First-principles data

DFT (PBEsol) run on a single Mo adatom on Ru(0001) with Ga in a quarter of its top layer (remark: the same calculation in r2SCAN+rVV10 missed its lab check on metal adatoms; the added element's arrangement is assumed) finished: adsorption energy relative to the free atom (negative = bound) = -5.932 eV
DFT (PBEsol) run on a single Ru adatom on Cu(110) (remark: the same calculation in r2SCAN+rVV10 missed its lab check on metal adatoms; the adatom is metastable, as it's lower once it enters or rearranges the surface) finished: adsorption energy relative to the free atom (negative = bound) = -5.108 eV
RPBE run on one adsorbed molybdenum atom on the (110) surface of Mo (remark: the same calculation in r2SCAN+rVV10 missed its lab check on metal adatoms) finished: adsorption energy relative to the free atom (negative = bound) = -4.673 eV